Simulation summary

Task: estimate the r²SCAN+U+rVV10 result for CoHPO₃·H₂O [Pnma, no. 62].
Answer: heat of formation -1.5 eV/atom

Task: estimate the DFT-r2SCAN result for V₂GaC [P6₃/mmc, no. 194].
Answer: V/N 12 Å³ per atom

Task: estimate the r²SCAN+U with independent particles and HSE06's gap, at long wavelengths result for CoZr₄(AsO₄)₆ [R3̄, no. 148] (gap: HSE06, wavelength: 589, thickness: 500).
Answer: independent-particle refractive index in the long-wavelength limit 1.73 and Δn(ω→0) in the IPA 0.002

Task: estimate the r²SCAN+rVV10 result for Ba₂ZrTiS₆ [Pc, no. 7].
Answer: heat of formation -2.1 eV/atom

Q: What does DFT-PBEsol give for MgPt3 [Pm-3m]?
A: The density ρ is 16.93 g/cm^3 and the DOS at the Fermi level is 0.92 per eV per atom.

Task: estimate the G0W0 with spin-orbit coupling result for SnO(SeO4) [C2/c].
Answer: calculated E_g 4.7 eV

Q: What does DFT-HSE06 give for ordered Mg₀.₈Zn₀.₂O [I4/m, no. 87]?
A: The V/N is 9 Å³ per atom.

Task: estimate the r²SCANh result for Cu17Hg7Ge7PS32 [P-42m].
Answer: density ρ 5.38 g/cm^3

Q: What does DFT-r2SCAN give for CaTaN₂ [P6₃/mmc, no. 194] (remark: the magnetic order is undecided)?
A: The highest magnetic moment on any atom is 0.21 μB, the μ_0M is 0.14 T, the Fermi-level spin polarization magnitude is 33 % and the ferromagnetic stabilization energy relative to the lowest competing magnetic order is 3 meV per magnetic atom.

Q: What does DFT-r2SCAN give for Cu₇InAl₆O₁₄ [P6₃/m, no. 176]?
A: The net spin moment is 0.0 μ_B/atom.

Q: What does DFT-HSE06 give for Sr₁₂Ga₁₄O₃₃ [P1, no. 1]?
A: The heat of formation is -2.4 eV/atom.

Q: What does DFT-HSE06 give for In2TiO5 [Cmcm]?
A: The calculated E_g is 4.2 eV.

Task: estimate the r²SCAN+U result for Li₄Mg₂Mn₂Sc₃AlO₁₂ [C2, no. 5].
Answer: highest magnetic moment on any atom 4.21 μB and ferromagnetic stabilization energy relative to the lowest competing magnetic order -1 meV per magnetic atom

Q: What does DFT-r2SCAN give for Zn₁₉Ge(CN₂)₂₀ (111) [P1, no. 1]?
A: The surface energy is 0.4 J/m^2.

Q: What does DFT-r2SCAN give for Mg₂Rh₂PtBi (001) [P4/nmm, no. 129]?
A: The H₂S adsorption energy ΔE_ads in the molecular state from r2SCAN is -0.13 eV.

Task: estimate the DFT-r2SCAN result for LaMnTi₂O₆ [Pmn2₁, no. 31].
Answer: bulk modulus B_0 196 GPa